Computed values

Task: estimate the LDA result for Sc2Co3PtAg2 (Fmmm) (remark: doubtful: it includes the strain energy of another functional's geometry).
Answer: ΔH_mix relative to ScPt2Ag (P4/mmm) and ScCo2Ag (P4/mmm) 7.790 meV/atom